Simulation summary

Compound; Space group; Theory; Remark; CBM effective mass [mₑ]
Li1 Pt1 Sn1 Y1; F-43m; DFT-r2SCAN; doubtful; 1.12